Calculated properties

compound, space group, method, remark, ΔHf [eV atom⁻¹], lab value
Ag2GeS3, Cmc21, PET-OMat-S (machine-learned potential), -, -0.24, "formation enthalpy -198 kJ/mol (298 K, EMF)"
Ca3GeF2, Cmcm, DFT-LDA, -, -2.35, -
Ag2V, Cmcm, BLYP, not the ground state; doubtful: it includes the strain energy of another functional's geometry, 0.44, -
GaInSSe, P63mc, r2SCAN+D3(BJ), -, -0.68, -
LuRb3Cl6, R-3, MS1, -, -2.25, -
W3Mn3Si2, R32, r2SCAN meta-GGA, "doubtful: a missing or small moment may come from starting with too little spin, or none", 0.01, -
Y2RuSi, P4/mmm, MACE-MPA-0 (machine-learned potential), -, -0.43, -
NbPdCu4, F-43m, r2SCAN+SOC, -, -0.10, -
LiSb3O4Cl2, Amm2, DFT (PBEsol), -, -1.43, -
AuNbTiHf, P4mm, rSCAN, doubtful: it includes the strain energy of another functional's geometry, -0.28, -
ZnRh2Ba2, R-3m, r2SCAN+rVV10, -, -0.30, -
P2Te, P21/m, BEEF-vdW, -, 0.13, -